Computed values

Ta5CN4 [P-6m2] | r2SCAN | cell volume per atom 10.9 A^3/atom
CuPN2 [I-42d] | r2SCAN | magnetic moment 0.00 μB per atom
EuSn(BO3)2 [R-3] | r2SCAN (remark: with spin-orbit coupling) | energy relative to competing phases 32 meV/atom
NbO2(NO3) [P-1] | rev-vdW-DF2 | density 3.45 g/cm^3 | energy relative to competing phases 12 meV/atom
AlScY2O6 [Cmc21, orthorhombic] | r2SCAN+rVV10 | rigidity modulus 72 GPa | Young's modulus E 187 GPa
MgHgSeS [R3m] | the study of doping limits (r2SCAN+rVV10, against HSE06's band edges) | n-type doping limit below the CBM -0.19 eV | EF − EV at the p-type doping limit -0.37 eV
LiCd15Ge15BiAs32 [P-4, tetragonal] | HSEsol | calculated electronic band gap 0.43 eV
W2BiO7 [P2/c, monoclinic] | r2SCAN | magnetic moment 0.00 μB per atom
Pd9Hf3K2P7 [P-6, hexagonal] | r2SCAN | density 8.58 g/cm^3 | energy relative to competing phases 19 meV/atom | cohesive energy (E_coh) 4.66 eV/atom | DOS at the Fermi level 0.41 per eV per atom
Li4Sr2BiSbI2 [R3m] | HSE06+D3 | magnetic moment 0.00 μB per atom
ZnNa2B2O5 [P-1, triclinic] | r2SCAN | ΔEf -2.25 eV/atom
ZrPbO4 [I41/a, tetragonal] | r2SCAN | magnetic moment 0.00 μB per atom